Simulation summary

Ti2NbTaAl8 (Cm) by DFT-PBEsol -> mean nearest-neighbour (NN) distance of titanium for a coordination number of 12 2.823 Å, mean nearest-neighbour (NN) distance of niobium for a coordination number of 12 2.826 Å